Computed values

crystal	method	VBO (Mg2Sn relative to Nb2O5) [eV]	CBO (Mg2Sn relative to Nb2O5) [eV]
Fm-3m Mg2Sn(111) on C2/c Nb2O5(100)	r2SCAN+rVV10 with HSE06 band edges	4.17	0.11